LuWN3 [Pm]
functional: GGA-PBEsol
density: 9.240 g/cm³
mean distance to the nearest neighbour: 1.938 Å
lattice constant a: 4.002 Å
lattice constant b: 3.535 Å
lattice constant c: 5.460 Å
β of the conventional cell: 111.2 °